First-principles data

Compound & Symmetry & Method & Result \\
\hline
YPO$_2$S & P3m1 & DFT (r2SCAN) & formation energy per atom -1.88 eV per atom \\
In$_5$Al$_2$Sb$_3$As$_4$ & R3m & rVV10 & calculated E$_{gap}$ 0.00 eV \\